L12 TaCo3 in Pm-3m, +3% uniaxial strain along [111], other dimensions held
functional: rMS-RPBEl
electronic density of states near the Fermi level (within about 0.2 eV): 0.687 states/eV per atom
average electron speed at the Fermi level: 2.905 10⁵ m/s
energy difference ΔE with respect to the unstrained lattice: 15.69 meV/atom
applied uniaxial stress (σ > 0 for tension): 14.11 GPa

La2Ni4CuSi3 in P-4m2, -1.5% biaxial strain in the (110) plane
functional: LDA
electronic density of states near the Fermi level (within about 0.2 eV): 0.684 states/eV per atom

Sn₃Si₂ in #166, -2% biaxial strain in the (0001) plane
functional: SCAN
electronic density of states near the Fermi level (within about 0.2 eV): 0.082 states/eV per atom

Ru2PtCu4Al3 in P3m1, on the lattice of Co2PtCu4Al3
functional: r2SCAN
electronic density of states near the Fermi level (within about 0.2 eV): 0.671 states/eV per atom

Ni₂ZnSi₂ in #12
functional: r2SCAN
electronic density of states near the Fermi level (within about 0.2 eV): 0.298 states/eV per atom
G_Hill: 56.81 GPa
Young's modulus E in the Hill approximation: 150.0 GPa
Poisson's ratio from the Hill-averaged bulk and shear moduli: 0.320
longitudinal sound speed in the polycrystalline material: 6.067 km s⁻¹
transverse acoustic velocity vT in polycrystalline form: 3.119 km s⁻¹

NbNi5 in F-43m, at 3 GPa
functional: PBEsol
electronic density of states near the Fermi level (within about 0.2 eV): 0.744 states/eV per atom

Ti₂ZrCo₃ in #123
functional: r2SCAN
electronic density of states near the Fermi level (within about 0.2 eV): 0.786 states/eV per atom
G_Hill: 57.74 GPa
Young's modulus E in the Hill approximation: 156.4 GPa
c11: 246.9 GPa
c12: 176.9 GPa
c13: 110.0 GPa

Y₂PtPd₃ in #166
functional: LDA
electronic density of states near the Fermi level (within about 0.2 eV): 0.527 states/eV per atom

KNaNb₂Se₆ in #25
functional: AM05
electronic density of states near the Fermi level (within about 0.2 eV): 0.117 states/eV per atom

Mn₂Co₄SiGe in #123, -2% biaxial strain in the (001) plane
functional: PBEsol
electronic density of states near the Fermi level (within about 0.2 eV): 0.337 states/eV per atom
spin polarization around the Fermi energy: 77.48 %
maximum site-projected spin moment: 3.035 Bohr magnetons
energy difference ΔE with respect to the unstrained lattice: 8.133 meV/atom
⟨σ∥⟩ (tension positive): -6.059 GPa

IrCo in I41/amd
functional: PBEsol
electronic density of states near the Fermi level (within about 0.2 eV): 1.234 states/eV per atom
average electron speed at the Fermi level: 3.797 10⁵ m/s
spin polarization around the Fermi energy: -18.50 %
maximum site-projected spin moment: 0.828 Bohr magnetons

LuMn₂Sn₂ in #139, -3% biaxial strain in the (100) plane
functional: PBEsol
remark: not the ground state
electronic density of states near the Fermi level (within about 0.2 eV): 1.038 states/eV per atom
maximum site-projected spin moment: 2.993 Bohr magnetons
energy difference ΔE with respect to the unstrained lattice: 9.381 meV/atom
⟨σ∥⟩ (tension positive): -2.489 GPa

TaPtS₂Se₂ in #8
functional: HSE06+D3(BJ)
electronic density of states near the Fermi level (within about 0.2 eV): 0.414 states/eV per atom

NpCuPO in #129, +2.4% uniaxial strain along [001]
functional: HSE06
electronic density of states near the Fermi level (within about 0.2 eV): 0.142 states/eV per atom
spin polarization around the Fermi energy: 85.01 %
maximum site-projected spin moment: 2.672 Bohr magnetons

ZrGaSn2 in I4/mmm
functional: PBEsol
electronic density of states near the Fermi level (within about 0.2 eV): 0.649 states/eV per atom
average electron speed at the Fermi level: 4.533 10⁵ m/s

CrV₃P₄ in #6
functional: r2SCAN
electronic density of states near the Fermi level (within about 0.2 eV): 0.515 states/eV per atom

1T-TiS₂ in #164, +4.5% shear strain between [1-100] and [11-20]
functional: r2SCAN+D3(BJ)
electronic density of states near the Fermi level (within about 0.2 eV): 0.073 states/eV per atom
energy difference ΔE with respect to the unstrained lattice: 7.592 meV/atom
shear component of the stress tensor: 2.812 GPa

Sc₄IrPt₂Zn in #166
functional: HSE06
electronic density of states near the Fermi level (within about 0.2 eV): 0.377 states/eV per atom

Ca₄RhAg₃ in #166
functional: mBEEF
electronic density of states near the Fermi level (within about 0.2 eV): 0.452 states/eV per atom

1T-SiTe₂, -1.5% uniaxial strain along [11-20]
functional: rVV10
electronic density of states near the Fermi level (within about 0.2 eV): 0.519 states/eV per atom
average electron speed at the Fermi level: 5.066 10⁵ m/s
energy difference ΔE with respect to the unstrained lattice: 0.848 meV/atom
applied uniaxial stress (σ > 0 for tension): -0.721 GPa

Ir2Rh3Ag in P3m1, +1.5% uniaxial strain along [0001]
functional: SCAN
electronic density of states near the Fermi level (within about 0.2 eV): 1.186 states/eV per atom

HfCuSi in P63/mmc
functional: optB86b-vdW
electronic density of states near the Fermi level (within about 0.2 eV): 0.375 states/eV per atom

L21 TiCo₂Al
functional: rVV10
electronic density of states near the Fermi level (within about 0.2 eV): 0.410 states/eV per atom
average electron speed at the Fermi level: 3.351 10⁵ m/s
spin polarization around the Fermi energy: 90.23 %
G_Hill: 98.35 GPa
Young's modulus E in the Hill approximation: 249.9 GPa
c11: 278.0 GPa

Fe2Rh5Pt in I4/mmm, +3% biaxial strain in the (001) plane
functional: PBEsol
electronic density of states near the Fermi level (within about 0.2 eV): 1.009 states/eV per atom
spin polarization around the Fermi energy: 22.38 %
maximum site-projected spin moment: 3.031 Bohr magnetons
energy difference ΔE with respect to the unstrained lattice: 23.49 meV/atom
⟨σ∥⟩ (tension positive): 8.959 GPa